First-principles data

With DFT-r2SCAN, we obtain for D024 Pd3Ti a ρ_calc of 10.33 g/cm³, an energy relative to competing phases of -83 meV per atom, a cohesive energy (E_coh) of 4.90 eV/atom and a N(EF) of 0.31 per eV per atom. Calculations on GdMnSi (space group P4/nmm) with r2SCAN+rVV10 yield a ρ_calc of 6.80 g/cm³, an energy relative to competing phases of -36 meV per atom, a cohesive energy (E_coh) of 4.86 eV/atom and a N(EF) of 0.38 per eV per atom. With r2SCAN+rVV10, we obtain for Co3ZrSi2 (space group No. 12) a ρ_calc of 7.05 g/cm³, an energy relative to competing phases of 30 meV per atom, a cohesive energy (E_coh) of 5.70 eV/atom and a N(EF) of 0.39 per eV per atom. With DFT-r2SCAN, we obtain for CuSb (space group No. 194) a ρ_calc of 7.99 g/cm³, an energy relative to competing phases of 40 meV per atom, a cohesive energy (E_coh) of 3.18 eV/atom and a N(EF) of 0.44 per eV per atom. Calculations on PbTlK (space group No. 74) with DFT-r2SCAN yield a ρ_calc of 7.24 g/cm³, an energy relative to competing phases of 66 meV per atom, a cohesive energy (E_coh) of 2.10 eV/atom and a N(EF) of 0.48 per eV per atom. With DFT-r2SCAN, we obtain for pyrite-type RuS2 (space group Pa-3) a ρ_calc of 6.14 g/cm³, an energy relative to competing phases of -417 meV per atom and a cohesive energy (E_coh) of 4.75 eV/atom. In experiments on it, the density is 6.14 g/cm³ (C2 type) and the cohesive energy is 4.87 eV per atom (heats of formation). Calculations on Pd2AgBi (space group Fm-3m) with DFT-r2SCAN yield a ρ_calc of 12.10 g/cm³, a cohesive energy (E_coh) of 3.53 eV/atom and a N(EF) of 0.34 per eV per atom. Calculations on dipotassium trisulfide (K2S3) (space group No. 36) with DFT-r2SCAN yield a ρ_calc of 2.12 g/cm³, an energy relative to competing phases of -24 meV per atom and a cohesive energy (E_coh) of 3.07 eV/atom. In experiments on it, the density is 2.102 g/cm³. Calculations on Mg2BaGe2 (space group No. 139) with DFT-r2SCAN yield a ρ_calc of 4.46 g/cm³, an energy relative to competing phases of -13 meV per atom, a cohesive energy (E_coh) of 3.20 eV/atom and a N(EF) of 0.17 per eV per atom. With r2SCAN+rVV10, we obtain for dimagnesium silicide (Mg2Si) (space group No. 225) a ρ_calc of 2.01 g/cm³, an energy relative to competing phases of -78 meV per atom and a cohesive energy (E_coh) of 3.02 eV/atom. Experiment gives it a density of 2 g/cm³ (293 K, approximate value). Calculations on BeCsBr3 (space group No. 160) with r2SCAN+rVV10 yield a ρ_calc of 3.85 g/cm³, an energy relative to competing phases of 37 meV per atom and a cohesive energy (E_coh) of 3.35 eV/atom. Calculations on chalcopyrite lithium indium ditelluride with r2SCAN+rVV10 yield a ρ_calc of 4.79 g/cm³, an energy relative to competing phases of -31 meV per atom and a cohesive energy (E_coh) of 3.07 eV/atom. Experiment gives it a density of 4.87 g/cm³ (tetragonal). With DFT-r2SCAN, we obtain for Tm3AsS2 (space group No. 71) a ρ_calc of 8.51 g/cm³, an energy relative to competing phases of -2 meV per atom and a N(EF) of 0.35 per eV per atom. With r2SCAN+rVV10, we obtain for Ga3LaCaS7 (space group No. 35) a ρ_calc of 3.59 g/cm³, an energy relative to competing phases of 26 meV per atom and a cohesive energy (E_coh) of 4.55 eV/atom. Calculations on Sn7Fe3 (space group No. 229) with DFT-r2SCAN yield a ρ_calc of 7.90 g/cm³, an energy relative to competing phases of 228 meV per atom, a cohesive energy (E_coh) of 3.45 eV/atom and a N(EF) of 0.62 per eV per atom. With DFT-r2SCAN, we obtain for AlNb2C MAX phase a ρ_calc of 6.41 g/cm³, an energy relative to competing phases of 1 meV per atom, a cohesive energy (E_coh) of 6.61 eV/atom and a N(EF) of 0.39 per eV per atom. Experimentally, it has a density of 6.5 g/cm³. Calculations on Li3Bi5(PO4)6 (space group P1) with r2SCAN+rVV10 yield a ρ_calc of 5.44 g/cm³, an energy relative to competing phases of 54 meV per atom and a cohesive energy (E_coh) of 5.02 eV/atom. With r2SCAN+U, we obtain for Ni2BiBP2O10 (space group No. 11) a ρ_calc of 5.39 g/cm³ and an energy relative to competing phases of -6 meV per atom. Experiment gives Ni2BiBP2O10 (phase not stated) a density of 5.37 g/cm³ (single crystal, calculated from X-ray cell). Calculations on HfFe6Ge6 (space group P6/mmm) with DFT-r2SCAN yield a ρ_calc of 8.78 g/cm³, an energy relative to competing phases of -7 meV per atom, a cohesive energy (E_coh) of 4.61 eV/atom and a N(EF) of 0.22 per eV per atom. Calculations on Mo3Nb4Ti (space group No. 166) with DFT-PBEsol yield a ρ_calc of 8.95 g/cm³, an energy relative to competing phases of 9 meV per atom and a N(EF) of 0.85 per eV per atom. With r2SCAN+U+rVV10, we obtain for HfMgCl6 (space group No. 163) a ρ_calc of 3.43 g/cm³ and an energy relative to competing phases of -17 meV per atom. With DFT-r2SCAN, we obtain for Al5As3S3 (space group No. 25) a ρ_calc of 3.01 g/cm³, an energy relative to competing phases of 25 meV per atom and a cohesive energy (E_coh) of 4.10 eV/atom. Calculations on AuNb2Ta (space group No. 65) with DFT-r2SCAN yield a ρ_calc of 13.21 g/cm³, an energy relative to competing phases of 17 meV per atom, a cohesive energy (E_coh) of 6.18 eV/atom and a N(EF) of 0.66 per eV per atom. Calculations on La2Pd3Si (space group Pmm2) with DFT-r2SCAN yield a ρ_calc of 7.76 g/cm³, an energy relative to competing phases of 40 meV per atom, a cohesive energy (E_coh) of 5.03 eV/atom and a N(EF) of 0.54 per eV per atom.